Task: estimate the AM05 result for the (110) facet of BaLa2Zn3 (P4/mmm) (film 10.7 angstroms in thickness).
Answer: WF 1.57 eV

Q: What does DFT (PBEsol) give for CrFeSb4 (P2/m)?
A: The V/N is 20.4 Å3/atom.

Task: estimate the SevenNet-0 (machine-learned potential) result for the (110) facet of Ca2RuRhO6 (C2/m) (film 5.9 angstroms in thickness).
Answer: specific surface energy 1.10 J/m^2

Task: estimate the vdW-DF-cx result for the (010) facet of Rh5Sn (C2/m) (film 7.8 angstroms in thickness).
Answer: WF 5.11 eV

Q: What does DFT (r2SCAN) give for RbNa2ReO4 (I-4)?
A: The enthalpy of formation is -1.76 eV per atom.

Q: What does DFT (r2SCAN) give for Co substituting for Ni in Zr4FeNi (I422) (1 in 4)?
A: The substitutional energy is 0.26 eV.

Q: What does mBEEF give for a slab model of the (001) surface of YIr4Ga6 (with a thickness of about 9 Å, orientation given in the ordered crystal's own axes)?
A: The calculated bandgap energy is 0.00 eV.

Q: What does hybrid DFT (HSE06) give for Fr2NaTlCl6 (Fm-3m)?
A: The enthalpy of formation is -1.57 eV per atom.